DFT results

## Sc$_{3}$UN$_{4}$ (I4/mmm, #139)
r2SCAN results
Young's modulus: 325 GPa